AgCuAl2S4 (space group I-4)
functional: r2SCAN meta-GGA
K_0: 79 GPa

Li4HgS3 (space group #9)
functional: HSEsol
theoretical min. direct gap: 2.99 eV
D_calc: 3.55 g/cm³
decomposition energy (negative if stable): 76 meV/atom

TiTaN (space group #156)
functional: r2SCAN+DMFT at 600 K
proportion of states on the magnetic ions at the poorer edge of the DMFT band gap, defined as 0 if the gap is absent or set by a broad band: 0.00 %

Ti2CuSn (space group #63)
functional: r2SCAN meta-GGA
cell volume per atom: 17 Å3/atom

Ga7Al4As11 (space group #44), light: lamp, lifetime: 1, gap: HSE06, bands: semilocal
functional: AMSET (on r2SCAN's bands)
μ_n in the cell: 2916.1 cm²/(V s)
hole mobility μ_p in the solar cell: 262.6 cm²/(V s)

MgScTiS4 (space group #6)
functional: r2SCAN meta-GGA
formation enthalpy: -1.8 eV per atom

MgSO4·5H2O(011) surface (space group #2)
functional: r2SCAN+rVV10
surface energy: 0.3 J/m2

barium orthoborate (space group #167)
functional: G0W0 from r2SCAN (with r2SCAN's spin-orbit coupling added)
theoretical lowest direct energy gap at the G0W0 level including spin–orbit interaction: 6.92 eV
theoretical energy of the minimum direct gap above E_g in G₀W₀ with SO coupling: 0.03 eV